First-principles data

monoclinic Sn3Si5CGe7 in Cm, No. 8, neutral V_Si defect (site 3 of 5), 48-atom simulation cell, with respect to the elemental phases by TM (remark: doubtful: it includes the strain energy of another functional's geometry) => formation energy 2.6 eV
monoclinic CoCNO2H5Cl2 in C2/c, No. 15, neutral V_N defect, 48-atom simulation cell, with respect to the elemental phases by rVV10 => formation energy 3.3 eV